Computed values

## CsRbClI in P4mm
GW (G0W0@LDA) results
calculated direct gap Eg,dir: 6.356 eV

## rubidium lithium tantalum oxide RbLiTa2O6 in #25, +2% uniaxial strain along [100]
GW (G0W0@PBE) results
calculated Eg: 3.35 eV